| Formula | System | Theory | Remark | Result |
|---|---|---|---|---|
| methyl-functionalized amorphous SiO2 (model of SiOCH) with 2.8 Si-CH3/nm² and 1.4 OH/nm² | reaction O-H* + Mo(cht)(CO)3 → O-Mo(CO)3(cht·H)* (Mo(cht)(CO)3 = tricarbonyl(cycloheptatriene)molybdenum), surface cell area 1.45 nm², p = 10 Pa | transition-state theory on ωB97M-V//r2SCAN+rVV10 | r2SCAN+rVV10 missed its lab check on sticking probabilities; a lower path may exist; a structure isn't fully relaxed; one patch of a glass that a learned potential made; the product can fall back, so it assumes a further step that takes 1 s; the slab may have a lower form | log10(net TOF / s⁻¹) at 150 °C, without competing reactions -6.8; log10(net TOF / s⁻¹) at 250 °C, without competing reactions -8.4; log10(net TOF / s⁻¹) at 350 °C, without competing reactions -9.4; log10(net TOF / s⁻¹) at 450 °C, without competing reactions -10.2 |
| amorphous InGaZnO4 quenched at 3 K/ps | In atom (bonded to 5 O at 2.04 to 2.28 Å), defect-free, melt-quenched sample 5 | r²SCAN | such values missed their lab check, which had only other elements; a learned potential made the glass | C_Q(¹¹⁵In) -224 MHz; quadrupolar asymmetry 0.77 |